Within HSE06 hybrid DFT, the (110) surface of Fe3Ni5Pt2 in P4/mmm, #123 (3.7 Å thick layer) (remark: doubtful: the run may have ended in a false, metastable or unconverged electronic or spin state) is found to have an average DOS within approximately ±0.2 eV of the Fermi level of 0.259 states/eV per atom, a spin polarisation in the vicinity of the Fermi level of -26.32 % and a maximum atom-resolved spin moment of 3.407 μB. InRhU in P-62m, #189 was studied in DFT (PBEsol), where its average DOS within approximately ±0.2 eV of the Fermi level equals 1.988 states/eV per atom, its spin polarisation in the vicinity of the Fermi level equals 57.83 % and its maximum atom-resolved spin moment equals 1.710 μB. Within WC, the (100) surface of CoHfSi2 in Cmcm, #63 (9.3 Å thick layer) is found to have an average DOS within approximately ±0.2 eV of the Fermi level of 0.548 states/eV per atom. Within HSE03, the (101) surface of MgSc4Y in P4/mmm, #123 (9.6 Å thick layer) is found to have an average DOS within approximately ±0.2 eV of the Fermi level of 1.253 states/eV per atom.